Simulation summary

compound & space group & theory & remark & result \\
\hline
RbSbF6 & R-3 & r2SCAN+rVV10, averaged at 300 K & - & avg. m$_h$* 20.19 mₑ \\
NaYCdF$_6$ & P3, trigonal & r2SCAN+rVV10, averaged at 300 K & - & avg. m$_h$* 9.87 mₑ \\
Li$_2$PbF$_6$ & P-31m, trigonal & r2SCAN+rVV10, averaged at 300 K & - & avg. m$_h$* 7.77 mₑ \\
PbAsO$_3$Cl & R-3, rhombohedral & a calculation of effective masses (r2SCAN on HSE06+D3's structure, without spin-orbit coupling) & - & avg. m$_h$* 1.83 mₑ; electron density-of-states effective mass 0.51 mₑ; minimum directional electron effective mass 0.48 mₑ; electron effective mass in the heaviest direction 0.61 mₑ; energy of the next band above the CBM at the same k-point, relative to the CBM 1.28 eV; hole DOS mass 5.33 mₑ \\
NaAg$_2$BiCl$_6$ & R-3, rhombohedral & r2SCAN+rVV10, averaged at 300 K & - & avg. m$_h$* 4.78 mₑ \\
AlSbO4 & R32 & r2SCAN+rVV10, averaged at 300 K & or more & avg. m$_h$* 50.00 mₑ \\
LiAsClF$_5$ & P1, triclinic & r2SCAN+rVV10, averaged at 300 K & - & avg. m$_h$* 7.49 mₑ \\
BiCdO$_2$Cl & Cmcm, orthorhombic & r2SCAN+rVV10, averaged at 300 K & - & avg. m$_h$* 1.46 mₑ \\